DFT results

- amorphous GaZnO_x (Ga/Zn = 2/1), O atom (bonded to 3 Ga; 2.04 Å from the defect) at an O vacancy holding two H (charge +2; as one H on metal and a hydroxyl; the missing O was bonded to 3 Ga; nearest metals Ga at 1.6 Å, Ga at 2.0 Å, Ga at 2.3 Å, Zn at 3.1 Å and Ga at 3.2 Å): DFT-r2SCAN (remark: not checked against measurements; a learned potential made the glass; without the cell's charged background, about 0.2 eV higher per unit of positive charge; with the core hole its sign may differ) initial-state contribution to the O 1s binding energy shift from the average over O atoms in the defect-free film 0.86 eV, O 1s binding energy shift in the initial-state approximation, relative to the same atom without the defect 0.45 eV
- amorphous In-Ga-Zn oxide (In:Ga:Zn = 1:4:1), O atom (bonded to 1 In and 3 Ga; to 1 In and 2 Ga without the defect; 3.01 Å from the defect) at an O vacancy holding one H (charge +1; as H on metal; the missing O was bonded to 3 Ga; nearest metals Ga at 1.8 Å, Ga at 2.3 Å, Ga at 2.8 Å, Ga at 3.0 Å and Ga at 3.1 Å): DFT-r2SCAN (remark: not checked against measurements; a learned potential made the glass; without the cell's charged background, about 0.2 eV higher per unit of positive charge; with the core hole its sign may differ) initial-state contribution to the O 1s binding energy shift from the average over O atoms in the defect-free film -0.20 eV, O 1s binding energy shift in the initial-state approximation, relative to the same atom without the defect 0.16 eV
- a-InGaZnO (In:Ga:Zn = 1:1:2), O atom (bonded to 2 In, 1 Ga and 1 Zn; 2.87 Å from the defect) at interstitial H (charge -1; as a hydroxyl; nearest metals Ga at 2.3 Å, Zn at 2.4 Å, Zn at 2.5 Å, Zn at 2.5 Å and In at 3.1 Å): DFT-r2SCAN (remark: not checked against measurements; a learned potential made the glass; it may ionize in a larger cell; metals trap two of the electrons, and in HSE06 such forms are almost never as stable as charge +1; without the cell's charged background, about 0.2 eV higher per unit of positive charge; with the core hole its sign may differ) initial-state contribution to the O 1s binding energy shift from the average over O atoms in the defect-free film 0.02 eV, O 1s binding energy shift in the initial-state approximation, relative to the same atom without the defect -0.06 eV
- amorphous InGaZnO4, O atom (bonded to 1 Ga and 2 Zn; 1.71 Å from the defect) at interstitial H (charge -1; as a hydroxyl; nearest metals Ga at 2.4 Å, Ga at 2.4 Å, Zn at 2.6 Å, Zn at 3.1 Å and Zn at 3.1 Å): DFT-r2SCAN (remark: not checked against measurements; a learned potential made the glass; metals trap two of the electrons, and in HSE06 such forms are almost never as stable as charge +1; includes a lasting rearrangement of the glass; without the cell's charged background, about 0.2 eV higher per unit of positive charge; with the core hole its sign may differ) initial-state contribution to the O 1s binding energy shift from the average over O atoms in the defect-free film -0.20 eV, O 1s binding energy shift in the initial-state approximation, relative to the same atom without the defect 0.30 eV
- a-InGaZnO (In:Ga:Zn = 1:3:2), O atom (bonded to 1 In, 1 Ga and 1 Zn; 1.69 Å from the defect) at interstitial H (charge -1; as a hydroxyl; nearest metals Zn at 2.4 Å, In at 2.7 Å, Ga at 2.7 Å, Zn at 2.7 Å and In at 2.8 Å): DFT-r2SCAN (remark: not checked against measurements; a learned potential made the glass; metals trap two of the electrons, and in HSE06 such forms are almost never as stable as charge +1; includes a lasting rearrangement of the glass; without the cell's charged background, about 0.2 eV higher per unit of positive charge; with the core hole its sign may differ) initial-state contribution to the O 1s binding energy shift from the average over O atoms in the defect-free film -0.08 eV, O 1s binding energy shift in the initial-state approximation, relative to the same atom without the defect 0.13 eV
- a-InGaZnO (In:Ga:Zn = 4:1:1), O atom (bonded to 2 In and 2 Ga; 3.54 Å from the defect) at interstitial H (charge +1; as a hydroxyl; nearest metals Ga at 2.4 Å, In at 2.6 Å, In at 2.6 Å, In at 2.9 Å and Ga at 3.2 Å): DFT-r2SCAN (remark: not checked against measurements; a learned potential made the glass; without the cell's charged background, about 0.2 eV higher per unit of positive charge; with the core hole its sign may differ) initial-state contribution to the O 1s binding energy shift from the average over O atoms in the defect-free film 0.13 eV, O 1s binding energy shift in the initial-state approximation, relative to the same atom without the defect -0.05 eV
- amorphous In-Ga oxide (In:Ga = 3:1), O atom (bonded to 3 In; 3.77 Å from the defect) at interstitial H (charge -1; as a hydroxyl; nearest metals In at 2.6 Å, In at 2.8 Å, In at 2.8 Å, In at 2.9 Å and Ga at 3.0 Å): DFT-r2SCAN (remark: not checked against measurements; a learned potential made the glass; the structure isn't a minimum in HSE06; it may ionize in a larger cell; metals trap two of the electrons, and in HSE06 such forms are almost never as stable as charge +1; includes a lasting rearrangement of the glass; without the cell's charged background, about 0.2 eV higher per unit of positive charge; with the core hole its sign may differ) initial-state contribution to the O 1s binding energy shift from the average over O atoms in the defect-free film -0.44 eV, O 1s binding energy shift in the initial-state approximation, relative to the same atom without the defect -0.16 eV
- amorphous InGaO_x (In/Ga = 1/2), O atom (bonded to 3 Ga; 3.52 Å from the defect) at interstitial H (charge +1; as a hydroxyl; nearest metals Ga at 2.4 Å, Ga at 2.4 Å, Ga at 2.7 Å, Ga at 2.8 Å and Ga at 3.0 Å): DFT-r2SCAN (remark: not checked against measurements; a learned potential made the glass; includes a lasting rearrangement of the glass; without the cell's charged background, about 0.2 eV higher per unit of positive charge; with the core hole its sign may differ) initial-state contribution to the O 1s binding energy shift from the average over O atoms in the defect-free film 0.51 eV, O 1s binding energy shift in the initial-state approximation, relative to the same atom without the defect 0.13 eV